DFT results

compound & space group & method & volume per atom [Å^3/atom] \\
\hline
trigonal CdZnSe$_{2}$ & P3m1 & DFT-PBE & 26.5 \\
MgCoO2 & R-3m & DFT-PBEsol & 9.2 \\